HSE06, with a core hole predicts that holmium stannate [Fd3̄m, #227] has a HSE06 range of O 1s core-level binding energies over all sites of 0.12 eV.